La2Al2O2Se3S (Pmc21) / r2SCAN+D3(BJ) / static relative permittivity: 19
barium fluorotitanate (Fm-3m, #225) / PBEsol / static relative permittivity: 7
SnAl2S (I-42d, #122) / PBEsol (remark: doubtful) / static relative permittivity: 17
AlNaAsH (P63mc, #186), 9 GPa / PBEsol / static relative permittivity: 10
ZnMg2O3 (Cc, #9) / r2SCAN / static relative permittivity: 6
Li2MgI4 (Cmmm), on the lattice of Li2CdI4 / r2SCAN+D3(BJ) / static relative permittivity: 11
Ca2KRbSb2 (P4mm, #99) / PBEsol / static relative permittivity: 13
In3Al4P7 (R3m) / PBEsol / static relative permittivity: 12
brownmillerite-type In2Sr2O5, -1.6% uniaxial strain parallel to [100] / PBEsol (remark: doubtful) / static relative permittivity: 13
TlNaO2 (R3m, #160) / PBEsol (remark: doubtful) / static relative permittivity: 14
PbCuAsO4 (P-1, #2), -0.75% equibiaxial strain in (001) / PBEsol / static relative permittivity: 14
Al3AsSb2 (Imm2, #44) / PBEsol (remark: doubtful) / static relative permittivity: 13